{"formula": "4H-silver (0001) surface", "case": "7.1 Å slab", "xc": "LDA (VWN)", "electronic DOS in a window of about ±0.2 eV centered on the Fermi energy [states/eV per atom]": 0.298}